Task: estimate the r2SCAN result for ScZrSi2Bi2 [P4mm].
Answer: lowest optical phonon at the zone centre (negative if imaginary) 75.12 cm⁻¹

Task: estimate the TASK result for monoclinic HgCd3STe3 [Pm].
Answer: theoretical band gap 1.17 eV

Q: What does PBEsol+SOC give for rhombohedral Zn3FeZr2 [R-3m]?
A: The density of states within about 0.4 eV of the Fermi level is 0.926 states/eV per atom, the largest spin moment on one atom is 1.694 μB and the largest orbital moment on one atom, in size is 0.064 μB.

Q: What does rMS-RPBEl give for rhombohedral zinc silicon nitride [R-3m] (under uniaxial strain of -0.5% in the [11-20] direction)?
A: The energy relative to the unstrained cell is 0.318 meV/atom and the uniaxial stress, positive in tension is -2.156 GPa.